First-principles data

CaOsO2Se (P4/mmm), at 3 GPa by PBE -> mean atomic volume 16 Å3/atom
rutile tin dioxide (#136), +0.75% uniaxial strain parallel to [100] by PW91 -> strain energy E$_{s}$ 0.220 meV/atom, uniaxial stress σ (positive in tension) 0.834 GPa
chromium trioxide (#40), +1% uniaxial strain parallel to [100] by r2SCAN (remark: doubtful) -> m$_{h}$* (harmonic average over directions) 2.178 m0
Pt$_{2}$Ge (#194) by PBE -> crystal density 16.03 g/cc, mean nearest-neighbour distance 2.595 Å, a 4.238 Å, c 6.165 Å, average distance from the Pt site to its first coordination shell 2.869 Å
SnZn$_{2}$GeO$_{6}$ (#146) by HSE06@PBE -> calculated band gap 3.2 eV
Pd$_{4}$SiGe$_{3}$ (#6) by revPBE (remark: doubtful: it includes the strain energy of another functional's geometry) -> formation energy from the elements -0.4 eV per atom
CoRu$_{3}$ (#25) by PBEsol -> electronic density of states near the Fermi level (within about 0.2 eV) 1.027 states/eV per atom, near-E$_{F}$ spin polarization 2.13 %, highest spin magnetic moment among all atomic sites 0.459 μB
Y3InN4 (Cmmm) by LDA -> crystal density 6.686 g/cc, mean nearest-neighbour distance 2.362 Å, a 6.676 Å, unit-cell parameter b 9.618 Å, c 3.385 Å, mean distance between the yttrium site and the 6 closest atoms 2.382 Å